4H-SiC (space group P6₃mc), B at an interstitial site (Bᵢ), 4H polytype, charge 0, spin 1/2, about Cs symmetry, nucleus: C with 4 Si at 1.86 to 1.89 Å, 2.81 Å from the atom with the most spin, mean of 2 alike by PBEsol on HSE06 geometries (remark: this charge is never the stable one) => carbon-13 contact hyperfine coupling 15.1 MHz, b(¹³C) (where A∥ = a + 2b) 1.41 MHz, spin density integrated over the atom's Voronoi cell 0.017 electrons